{"compound": "hexagonal SbCl₃", "space_group": "P6₃/m", "method": "DFT (r2SCAN)", "density [g/cm³]": 3.21, "energy above competing phases [meV/atom]": 143, "cohesive energy [eV/atom]": 2.51, "observed": "SbCl3 (Pnma): density 3.14 g/cm³ (288 to 298 K), cohesive energy 2.61 eV per atom (heats of formation)"}
{"compound": "NaPd3SnSi", "space_group": "Imm2", "method": "DFT (r2SCAN)", "magnetic moment [μB/atom]": 0.00}